Calculated properties

Calculations on Pb2SnSTeSe (Cm) with PBEsol yield a G$_{H}$ of 24.89 GPa, a Hill Young's modulus E$_{H}$ of 62.65 GPa, a Poisson's ratio (Voigt–Reuss–Hill average) of 0.258, a polycrystalline longitudinal elastic wave velocity v$_{l}$ of 3.189 km/s, an isotropic aggregate V$_{S}$ of 1.820 km/s and a Debye temperature from elastic wave velocities of 197.3 K.

Calculations on tetragonal Y$_{4}$CSn$_{2}$ (I4/mmm) with SevenNet-l3i5 (machine-learned potential) yield a G$_{H}$ of 24.15 GPa, a Hill Young's modulus E$_{H}$ of 64.44 GPa, a c$_{11}$ of 118.1 GPa, a c$_{12}$ of 28.75 GPa, a c$_{13}$ of 38.37 GPa and a c$_{33}$ of 139.7 GPa.

With PET-OMat-S (machine-learned potential), we obtain for rhombohedral tin germanide (Sn$_{2}$Ge$_{3}$) (R3m) a G$_{H}$ of 29.19 GPa, a Hill Young's modulus E$_{H}$ of 72.32 GPa, a c$_{11}$ of 90.22 GPa, a c$_{12}$ of 27.95 GPa, a c$_{13}$ of 20.15 GPa and a c$_{33}$ of 98.24 GPa.

Calculations on V3MnGa2C2 (P-3m1) (P-3m1 order with 17% unlike pairs) with PET-OMat-S (machine-learned potential) yield a G$_{H}$ of 109.7 GPa, a Hill Young's modulus E$_{H}$ of 267.5 GPa, a maximum zone-centre vibrational frequency of the computational cell of 686.5 cm-1, an energy relative to the ordered P3m1 structure of 0.675 meV/atom, a Poisson's ratio (Voigt–Reuss–Hill average) of 0.219 and a polycrystalline longitudinal elastic wave velocity v$_{l}$ of 6.832 km/s.